DFT results

compound, case, functional, remark, "shortest F-Si distance (adsorbate F, surface Si) [Å]", "shortest F-Mo distance (adsorbate F, surface Mo) [Å]"
atomic F adsorbed on Si-terminated Mo3Si(110) precovered with 17.7 F per nm², 1.35 nm² cell, rev-vdW-DF2, "the surface itself rearranges; the layer rearranges into a higher form than its reference, and a lower one may exist", 1.71, 2.18